{"compound": "monoclinic Ca2LaBiO6", "space_group": "C2/m", "method": "hybrid DFT (HSE06)", "theoretical VBM–CBM gap [eV]": 3.0}